Computed values

AlRuZr (P-62m, hexagonal), (10-10) face, slab thickness = 14.7 Å by r2SCAN+SOC => density of states N(E) averaged over approximately E_F ± 0.2 eV 0.624 states/eV per atom
Hf4ScN4 (I4/m, tetragonal), (001) face, slab thickness = 9.0 Å by HSE06 hybrid DFT => density of states N(E) averaged over approximately E_F ± 0.2 eV 0.327 states/eV per atom
Sr4Ba5 (I4/mmm, tetragonal), (100) face, slab thickness = 14.3 Å by vdW-DF-cx => density of states N(E) averaged over approximately E_F ± 0.2 eV 0.786 states/eV per atom
Ga2Zn2Au5, (001) slab, thickness ≈ 10 Å, indices referred to the ordered cell, Ag substituted for the outermost Au by GGA-PBEsol => density of states N(E) averaged over approximately E_F ± 0.2 eV 0.253 states/eV per atom
Zn4CuIr3 (I4/mmm, tetragonal), (100) face, slab thickness = 8.4 Å by HSE06 hybrid DFT => density of states N(E) averaged over approximately E_F ± 0.2 eV 0.330 states/eV per atom
La3CoBi (I4/mcm) by HSE06 hybrid DFT => density of states N(E) averaged over approximately E_F ± 0.2 eV 0.438 states/eV per atom
Ag5Pt4 (I4/mmm, tetragonal), (100) face, slab thickness = 8.5 Å by TM => density of states N(E) averaged over approximately E_F ± 0.2 eV 0.722 states/eV per atom
IrB2 (Pmmn, orthorhombic), (100) face, slab thickness = 7.8 Å by HSE03 => density of states N(E) averaged over approximately E_F ± 0.2 eV 0.173 states/eV per atom
TlVF2 (R-3m, rhombohedral), (11-20) face, slab thickness = 4.9 Å by r2SCAN+D3(BJ)-ATM => density of states N(E) averaged over approximately E_F ± 0.2 eV 0.340 states/eV per atom, spin polarization around the Fermi energy 53.56 %, largest on-site spin moment 2.392 Bohr magnetons
Y5SiSe5 (C2/m, monoclinic), (100) face, slab thickness = 18.2 Å by HSE12 => density of states N(E) averaged over approximately E_F ± 0.2 eV 0.250 states/eV per atom
ScSb (P63/mmc, hexagonal), (11-20) face, slab thickness = 10.2 Å by WC (remark: doubtful) => density of states N(E) averaged over approximately E_F ± 0.2 eV 0.378 states/eV per atom
CuNb2Si2 (Immm, orthorhombic) by BEEF-vdW => density of states N(E) averaged over approximately E_F ± 0.2 eV 0.466 states/eV per atom